| Formula | Functional | Remark | Result |
|---|---|---|---|
| CH₂CHCH₂ adsorbed on Al/Cu-terminated θ-CuAl₂ (101) slab | rev-vdW-DF2 | the surface itself rearranges | nearest-neighbour C_ads–Cu_surf distance 2.22 Å; nearest-neighbour C_ads–Al_surf distance 2.02 Å; longest carbon-hydrogen bond length in the adsorbate 1.10 Å; longest C–C bond in the adsorbed species 1.48 Å |
| Cp/Cu(111) | rev-vdW-DF2 | - | nearest-neighbour C_ads–Cu_surf distance 2.18 Å; longest C–C bond in the adsorbed species 1.45 Å |